Crystal  Case  Functional  Remark  Result
TS for the abstraction RhCl(CO)$_{2}$ + SiH$_{3}$ → Rh(CO)$_{2}$ + SiH$_{3}$Cl in the gas phase  doublet path  ωB97X-D3(BJ)  -  interatomic distance R(Rh-Cl) of the cleaving bond 2.38 Å; Rh-Cl Mayer bond order (breaking bond) 0.50; r(Si–Cl) for the bond being formed 2.27 Å; forming-bond Si-Cl Mayer BO 0.72
post-reaction complex of the ligand exchange RhCl(CO)$_{2}$ + SiH$_{2}$I$_{2}$ → RhI(CO)$_{2}$ + SiH$_{2}$ClI in the gas phase  singlet  ωB97X-D3(BJ)  -  Rh–Cl distance (bond broken in the reaction) 3.48 Å; Rh–Cl Mayer BO (bond cleaved in the reaction) 0.06; Si–I distance (bond broken in the reaction) 3.28 Å; Si–I Mayer BO (bond cleaved in the reaction) 0.08; Rh–I separation for the bond created by the reaction 2.57 Å; MBO of the Rh–I bond that forms in the reaction 0.98
product complex for the gas-phase ligand-exchange reaction RhCl3 + BH3 → RhHCl2 + BH2Cl  multiplicity = 1  ωB97X-D3(BJ)  -  Rh–Cl distance (bond broken in the reaction) 3.56 Å; Rh–Cl Mayer BO (bond cleaved in the reaction) 0.05; B–H distance (bond broken in the reaction) 2.07 Å; B–H Mayer BO (bond cleaved in the reaction) 0.13; Rh–H separation for the bond created by the reaction 1.50 Å; MBO of the Rh–H bond that forms in the reaction 0.81
gas-phase ligand exchange Rh(cod)Cp + AlCl3 → Rh(cod)Cl + AlCpCl2  cod: 1,5-cyclooctadiene  ωB97X-D3(BJ)  -  distance between the newly bonded Rh and Cl atoms in the first product 2.27 Å; BO_Mayer(Rh–Cl) of the new bond in product 1 0.83; q$_{Hirshfeld}$(Rh) in product 1 0.36 e; r_Al–C (new bond in product 2) 2.19 Å; Al–C Mayer bond order in the second product (new bond) 2.18; q(Al) (Hirshfeld, second product) 0.46 e
product complex for the gas-phase ligand-exchange reaction RhCl3 + Al(C2H5)3 → Rh(C2H5)Cl2 + Al(C2H5)2Cl  multiplicity = 1  ωB97X-D3(BJ)  -  Rh–Cl distance (bond broken in the reaction) 2.72 Å; Rh–Cl Mayer BO (bond cleaved in the reaction) 0.28; Al–C distance (bond broken in the reaction) 3.98 Å; Al–C Mayer BO (bond cleaved in the reaction) 0.00; Rh–C separation for the bond created by the reaction 2.00 Å; MBO of the Rh–C bond that forms in the reaction 1.01
gas-phase reaction between RhCl(CO)$_{2}$ and SiF$_{2}$ yielding the insertion product Rh(SiClF$_{2}$)(CO)$_{2}$  -  ωB97X-D3(BJ)  -  rhodium–chlorine distance across the broken bond in the product 3.51 Å; Rh–Cl Mayer bond order in the product (broken bond) 0.05; Rh-Si distance in the product (new bond) 2.22 Å; product Mayer bond order for the newly created Rh–Si bond 1.12; Si-Cl distance in the product (new bond) 2.05 Å; product Mayer bond order for the newly created Si–Cl bond 1.16
gaseous RhCl(PF3)2⁺  doublet, cation of: chlorobis(trifluorophosphine)rhodium  ωB97X-D3(BJ)  -  Rh–Cl distance 2.245 Å; shortest Rh–P bond length (central atom to ligand) 2.159 Å; largest Rh–P separation between centre and ligand 2.280 Å; smallest angle subtended at rhodium by its chlorine and phosphorus neighbours 79 degrees; largest ∠Cl–Rh–P 177 degrees; angle P-Rh-P 97 degrees
product complex for the gas-phase protonolysis reaction RhCl(PF3)2 + HI → RhI(PF3)2 + HCl  multiplicity = 1  ωB97X-D3(BJ)  -  Rh–Cl distance (bond broken in the reaction) 2.46 Å; Rh–Cl Mayer BO (bond cleaved in the reaction) 0.42; H–I distance (bond broken in the reaction) 2.60 Å; H–I Mayer BO (bond cleaved in the reaction) 0.10; Rh–I separation for the bond created by the reaction 2.61 Å; MBO of the Rh–I bond that forms in the reaction 0.76
gas-phase protolysis Rh(acac)(cod) + HCl → Rh(cod)Cl + Hacac  Hacac: acetylacetone (enol), acac: acetylacetonate, cod: 1,5-cyclooctadiene  ωB97X-D3(BJ)  -  distance between the newly bonded Rh and Cl atoms in the first product 2.27 Å; BO_Mayer(Rh–Cl) of the new bond in product 1 0.83; q$_{Hirshfeld}$(Rh) in product 1 0.36 e; r_H–O (new bond in product 2) 1.01 Å; H–O Mayer bond order in the second product (new bond) 0.86
the gas-phase ligand exchange RhCl(CO)2 + Si2H6 → RhH(CO)2 + SiH3SiH2Cl  -  ωB97X-D3(BJ)  -  first reactant's reacting Rh–Cl bond length 2.24 Å; Mayer's bond order for the reacting rhodium-chlorine bond in the first-listed reactant 0.84; Rh Hirshfeld charge (first reactant) 0.27 e; Si–H bond length (reacting bond, second reactant) 1.49 Å; Si-H Mayer BO (reacting bond, reactant 2) 0.95; q(Si) (Hirshfeld, reacting atom of reactant 2) 0.2 e
gaseous RhCl(CO)  name: carbonylchlororhodium  ωB97X-D3(BJ)  a ground state's spin is unsure  Rh–Cl distance 2.280 Å; Rh–C distance 1.919 Å; angle subtended at Rh by C and Cl 180 degrees
gaseous RhCl2  -  PBE0-D3(BJ)  -  coordination bond length Rh-Cl, central atom to ligand 2.196 Å; intrinsic atomic orbital (IAO) charge of the central Rh atom 0.83 e; Bader charge of the central Rh atom 0.91 e
the transition state of the gas-phase ligand exchange RhCl(CO)2 + Si2H6 → RhH(CO)2 + SiH3SiH2Cl  singlet path, step 2 of 2  ωB97X-D3(BJ)  -  Rh–Cl distance (bond broken in the reaction) 2.36 Å; Rh–Cl Mayer BO (bond cleaved in the reaction) 0.49; Si–H distance (bond broken in the reaction) 2.51 Å; Si–H Mayer BO (bond cleaved in the reaction) 0.07; Rh–H separation for the bond created by the reaction 1.59 Å; MBO of the Rh–H bond that forms in the reaction 0.80
gas-phase ligand exchange between RhF$_{6}$ and SiH$_{2}$Cl$_{2}$ to form RhClF$_{5}$ and SiH$_{2}$ClF  -  ωB97X-D3(BJ)  -  distance between the newly bonded Rh and Cl atoms in the first product 2.37 Å; BO_Mayer(Rh–Cl) of the new bond in product 1 0.64; q$_{Hirshfeld}$(Rh) in product 1 0.86 e; r_Si–F (new bond in product 2) 1.59 Å; Si–F Mayer bond order in the second product (new bond) 1.11; q(Si) (Hirshfeld, second product) 0.44 e
gas-phase ligand exchange between Rh(CH$_{2}$CHCH$_{2}$)$_{3}$ and BCl$_{3}$ to form Rh(CH$_{2}$CHCH$_{2}$)$_{2}$Cl and BCl$_{2}$CH$_{2}$CHCH$_{2}$  -  ωB97X-D3(BJ)  -  distance between the newly bonded Rh and Cl atoms in the first product 2.34 Å; BO_Mayer(Rh–Cl) of the new bond in product 1 0.78; q$_{Hirshfeld}$(Rh) in product 1 0.38 e; r_B–C (new bond in product 2) 1.57 Å; B–C Mayer bond order in the second product (new bond) 1.14; q(B) (Hirshfeld, second product) 0.18 e